HSE06 predicts that the (100) surface of Na3AlS3 (P21/c) (ending in S over Na, from the bulk band edges) has a CBM depth below vacuum of 1.62 eV.
r²SCAN gives the (110) surface of Nb2RuPdSn2 (I-42d) (ending in Nb2RuPdSn2 over Nb2RuPdSn2, from the bulk band edges) a CBM depth below vacuum of 3.88 eV.
r²SCAN predicts that the (001) facet of α-RuP4 (P2_1/c) (terminated by P over Ru, from the bulk band edges) has a CBM depth below vacuum of 4.46 eV.
HSE06 gives the (10-11) facet of hexagonal Rb3W2Cl9 (P6_3/mmc) (terminated by Cl over Rb, from the bulk band edges) a CBM depth below vacuum of 2.24 eV.